With r2SCAN+rVV10 with HSE06 band edges, we obtain for YVO₄(110) with an AlGaN₂(110) [wurtzite (10-10)] overlayer, lattice match 2 an Ev(AlGaN₂) - Ev(YVO₄) of 2.40 eV and an Ec(AlGaN₂) - Ec(YVO₄) of 2.33 eV.

Calculations on hexagonal MoS₂(0001) with a trigonal Si₃N₄(101̄0) overlayer with r2SCAN+rVV10 with HSE06 band edges yield an Ev(Si₃N₄) - Ev(MoS₂) of 0.0710 eV and an Ec(Si₃N₄) - Ec(MoS₂) of 4.77 eV.

Calculations on Si(110) with a KCuO₂(110) overlayer with r2SCAN+rVV10 with HSE06 band edges yield an Ev(KCuO₂) - Ev(Si) of -1.94 eV and an Ec(KCuO₂) - Ec(Si) of -0.112 eV.

With r2SCAN+rVV10 with HSE06 band edges, we obtain for ZnO(101̄0) with a La₂O₂Se(011̄1) overlayer an Ev(La₂O₂Se) - Ev(ZnO) of 1.40 eV and an Ec(La₂O₂Se) - Ec(ZnO) of 2.14 eV.

Calculations on ferroelectric orthorhombic HfO₂(110) with an AlSb(110) overlayer with r2SCAN+rVV10 with HSE06 band edges yield an Ev(AlSb) - Ev(HfO₂) of 4.29 eV and an Ec(AlSb) - Ec(HfO₂) of -0.199 eV.

With r2SCAN+rVV10 with HSE06 band edges, we obtain for TiS₂(0001) with a CsAu(110) overlayer an Ev(CsAu) - Ev(TiS₂) of 0.785 eV and an Ec(CsAu) - Ec(TiS₂) of 1.24 eV.

With r2SCAN+rVV10 with HSE06 band edges, we obtain for LaOCl(001) with a TeO₂(101) overlayer an Ev(TeO₂) - Ev(LaOCl) of 0.797 eV and an Ec(TeO₂) - Ec(LaOCl) of -0.680 eV.

With r2SCAN+rVV10 with HSE06 band edges, we obtain for CuInSe₂(110) with a NdSF(001) overlayer (remark: 4f levels left out) an Ev(NdSF) - Ev(CuInSe₂) of -1.60 eV and an Ec(NdSF) - Ec(CuInSe₂) of -0.292 eV.